First-principles data

- La2O3 [R-3]: DFT-r2SCAN E(VB) − E(VB−1) 0.03 eV
- Br<sub>9</sub>Cs<sub>2</sub>RbSb<sub>2</sub> [#164]: r2SCAN+rVV10 E(VB) − E(VB−1) 1.23 eV
- BaO<sub>6</sub>Sr<sub>2</sub>Te [#148]: DFT-r2SCAN E(VB) − E(VB−1) 0.12 eV
- BiS<sub>3</sub>Sb [#62]: r2SCAN+rVV10 E(VB) − E(VB−1) 0.00 eV